Calculated properties

| Formula | Symmetry | System | Theory | Remark | Result |
|---|---|---|---|---|---|
| Ga6N3P2As | P3m1, no. 156 | - | DFT (r2SCAN) | - | lattice parameter a 3.543 Å; c-axis lattice parameter 17.61 Å; crystal density 5.179 g/cm3; mean nearest-neighbour (NN) spacing 2.088 Å |
| AlGa4AsPSb3 | P1, no. 1 | P1 atomic arrangement with 80% mixed pairs | hybrid DFT (HSE06) | - | theoretical band gap 0.98 eV |
| InF3 | Pm-3m | -3.6% biaxial strain in the (001) plane | DFT (LDA) | doubtful | m_h* (harmonic average over directions) 0.855 m₀ |
| SnGeO4 | I4_1md, no. 109 | (001) in-plane biaxial strain of +1.5% | DFT-PBEsol | - | m_h* (harmonic average over directions) 1.399 m₀; E(ε) − E(0) 4.009 meV atom⁻¹; avg. in-plane stress (+ = tension) 4.214 GPa |
| Sb2SeTe2 | - | free-standing 2D crystal, biaxially strained in plane by +2.4% | DFT-PBE | - | CBM effective mass 0.10 m₀ |
| Ge2HfSnO6 | P4/mmm, no. 123 | - | HSE06@PBE | - | theoretical lowest direct band-gap energy E_dir 3.103 eV |
| rock-salt HfC | Fm-3m | - | DFT-PBE | without LO-TO splitting | highest phonon wavenumber at q = 0 (without LO–TO splitting) 434 cm-1 |
| SbAlP2 | P-4m2, no. 115 | constrained to the GaAlP2 lattice | DFT-PBE | - | theoretical band gap 0.00 eV |